DFT results

Crystal; Symmetry; Method; Result
Sr₂AuIn₃; No. 8; GGA-PBEsol; volume 27.2 Å³ per atom
Ga5P4As; I-4m2; PET-OMAD-S (machine-learned potential); "shear modulus (Hill average) 43.80 GPa; Young's modulus (Hill average) 110.1 GPa; elastic constant C11 142.6 GPa; elastic constant C12 28.06 GPa; elastic constant C13 55.41 GPa; elastic constant C33 114.6 GPa"
Na₂CdSnSe₂S₂; No. 5; GGA-PBEsol; "longitudinal speed of sound in a polycrystal 2.967 km/s; transverse speed of sound in a polycrystal 1.351 km/s; elastic Debye temperature 149.4 K"
KIrS₂; No. 164; r²SCAN; static dielectric constant 9.4